Task: estimate the r2SCAN+rVV10 result for 2,2,6,6-tetramethyl-3,5-heptanedione (enol) adsorbed on hydroxylated anatase TiO2(001), with 4.7 terminal OH per nm² (coverage 0.39 × 10¹⁴ cm⁻², molecular state) (remark: the real surface's reconstruction is left out).
Answer: shortest hydrogen bond donated by surface O-H groups, H···O distance 1.63 angstrom, largest O-H bond length change upon adsorption -0.019 angstrom, largest C-O bond length change upon adsorption 0.011 angstrom and largest change in carbon-carbon bond length on adsorption -0.010 angstrom

Q: What does r2SCAN+rVV10 give for acetic acid adsorbed on GaN(10-10), with one F on each top Ga and one H on each top N (coverage 1.01 × 10¹⁴ cm⁻², molecular state)?
A: The shortest H-bond distance r(H···F), adsorbate O-H donor is 1.69 angstrom, the largest C-O bond length change upon adsorption is -0.038 angstrom, the largest O-H bond length change upon adsorption is 0.017 angstrom and the largest change in carbon-carbon bond length on adsorption is -0.007 angstrom.

Q: What does r2SCAN+rVV10 give for SiMe3(NMe2) adsorbed on amorphous Si3N4 with 4.3 F and 4.3 NH per nm² (coverage 0.86 per nm², intact) (remark: one small patch, and a learned potential made the glass; the surface is metastable, as it has a lower form)?
A: The shortest hydrogen bond donated by surface N-H groups, H···N distance is 2.03 angstrom, the largest Si-N bond length change upon adsorption is 0.027 angstrom and the largest C-N bond length change upon adsorption is 0.019 angstrom.

Task: estimate the r2SCAN+rVV10 result for TiBr4 on NH-terminated TiN(111), with 1 ML NH in the next-layer N sites (coverage 1.08 × 10¹⁴ cm⁻², molecular state) (remark: an idealized termination).
Answer: shortest N-H···Br hydrogen bond length, from surface H to acceptor Br 2.65 angstrom and largest Br-Ti bond length change upon adsorption 0.096 angstrom